First-principles data

According to Boltzmann equation in r2SCAN, trigonal Ba4Ta2O9 (#150) (temperature: 100) has an average κL at 100 K (BTE, r2SCAN) of 3.95 W/(m K), a r2SCAN BTE phonon thermal conductivity κph in the direction of poorest heat conduction at 100 K of 3.79 W/(m K), a κph anisotropy ratio (max/min, 100 K, r2SCAN-BTE) of 1.13, an average frequency-normalised phonon linewidth at 100 K (Boltzmann transport, r2SCAN) of 0.93 % and a ratio of coherence conductivity κc to total lattice thermal conductivity κL at 100 K (BTE with the r2SCAN functional) of 4.89 %.